Calculated properties

- AlN(10-10) fully covered with Al–NH₂ and N–H groups (one adsorbate per top-layer Al or N), band of the N-H stretch of hydrogen-bonded NH bonded to three Al (one mode per cell) at the reacting site after the step N-H* + HfCl4 → N-HfCl3* + HCl, computational cell 0.9 nm² in area: GGA-PBEsol (remark: the product may have lower forms) harmonic normal-mode frequency 2927 cm^-1
- scission of the Si-N bond of Si(NH₂)₂F-NHSiH₃ (a Si3N4 model cluster) by OH⁻ in aqueous solution, 1 further explicit water, etchant at 1 mol/L, associative path: DLPNO-CCSD(T)/CBS//B3LYP-D4 plus ωB97M-V/SMD solvation (remark: this method missed its lab check; in ωB97M-V/SMD it lies below a neighboring minimum, so is no barrier from that side; with so few waters the separated reactants lie too high, so the etchant seems too reactive) relative free energy of the second transition structure (H transfer) at 25 °C, with the sum of the isolated reactants set to zero 17.5 kJ mol⁻¹, ΔG(TS3, Si–N cleavage + H transfer) vs. separated reactants at 25 °C 18.8 kJ mol⁻¹
- Si, nearest-neighbor C_Si–Hᵢ pair, charge -1, C3v symmetry, local vibrational mode: the highest of 4, mainly a stretch of C-H: PBEsol at r²SCAN's lattice (remark: rough, as the stretch pulls hard on its neighbours) harmonic frequency calculated in the 64-atom host supercell with one k-point 2238 cm^-1
- gaseous ZrCl3(Me-amd), name: trichloro(N,N'-dimethylacetamidinato)zirconium: PBE0-D3(BJ)//ωB97X-D3(BJ) (remark: not checked against measurements) vertical ionization potential 8.51 eV, adiabatic ionization energy (AIE) 8.07 eV, EA_v 0.51 eV, AEA 0.81 eV, VDE (anion) 1.14 eV
- H scission step SiH₃OC(CH₃)(CHC(CH₃)(O))* → SiH₂OC(CH₃)(CHC(CH₃)(O))* + H* on the (211) facet of Ir: rev-vdW-DF2 (remark: this method missed its lab check; it probably has a faster way to split; the saddle is mainly another motion than the bond's breaking) energy of the activated complex relative to the reactant in the gas phase -2.61 eV
- OH-terminated SiO₂(101) (α-cristobalite, single silanols, 4.9 OH nm⁻²), etch step (*O)3Si(CH3) + H(g) → (*O)3Si(CH2•) + H2(g) (H• taking H), simulation box with 1.63 nm² in-plane area: RPBE//r²SCAN+rVV10 (remark: r2SCAN+rVV10 missed its lab check on barriers; semilocal DFT tends to lower or remove radicals' barriers) Ea (from the adsorbed state) 0.26 eV, TS energy relative to isolated reactants 0.32 eV, E(TS) − E(adsorbed products) 0.40 eV, max(E_later − E_earlier) over all pairs of states on the reaction pathway, desorption included 0.32 eV
- interstitial O atom in the vicinity of the a-Al₂O₃/a-InGaZn₄O₇ interface, 2.5 Å deep in the amorphous InGaZn₄O₇ measured from interface #2, number of In bonds 3 for charge 0 e and 3 for charge -2 e: HSE06 (remark: one site in one model; shallow levels aren't counted; includes a wider rearrangement of the stack; the defect moves or rebonds away from this site) equilibrium trap charge state with EF at Ev of a-InGaZn₄O₇ 0.00 e, equilibrium charge state at EF = EC in a-InGaZn₄O₇ -2 e
- free-standing (111) slab of polar orthorhombic (Pca21) Hf₀.₅Zr₀.₅O₂ with 3 cation layers, c as the polar axis, Hf and Zr alternating plane by plane, 4 O removed from each face of the 45 Å² slab cell with 2 F added for each one: r²SCAN on r²SCAN+rVV10 geometries (remark: not checked against measurements) energy of the parent bulk crystal relative to the bulk monoclinic (P21/c) phase 54.6 meV per cation
- Σ3 (441)/(225)[1-10] ATGB in CsCl-type RhAl: LAK + Landauer transport (remark: the same calculation in r2SCAN missed its lab check on pure metals' clean boundaries) resistance-area product 4.31 fΩ m², 1 − T̄ for electrons incident from the (441) grain (T̄ = mean transmission probability) 63.3 %, 1 − T̄ for electrons incident from the (225) grain (T̄ = mean transmission probability) 64.5 %, Landauer G/A 0.1484 ×10¹⁵ S/m²
- tetragonal P42/nmc Hf₀.₅Zr₀.₅O₂ with Ce substituting 25% of the cations, 0 GPa, Hf₁₂Zr₁₂Ce₈O₆₄ quasirandom supercell, single configuration: HSE06 on r²SCAN+rVV10 geometries (remark: not checked against measurements) highest occupied electronic level measured from that of the polar Pca2_1 structure, with energies lined up at the anions -0.08 eV, E_CBM − E_CBM(polar Pca21 phase), aligned at the anions -0.01 eV
- Ta(HF)NF on N-terminated ε-TaN(10-11): optB88-vdW//rev-vdW-DF2 (remark: the same calculation in rev-vdW-DF2 missed its lab check) formation energy relative to Ta(s), HF(g), NH₃(g) and H₂(g) -3.92 eV
- rhodium silicide RhSi (Pnma, #62), off-center Cl on Rh's site: r²SCAN (remark: may depend on the cell's size) relaxation volume V_rel calculated with a supercell of 192 lattice sites 11.1 Å^3, d_min(defect–Si) 2.25 Å, Δr(Cl), displacement of the defect atom from the site centre 0.75 Å, Bader net charge of the chlorine atom forming the defect -0.86 e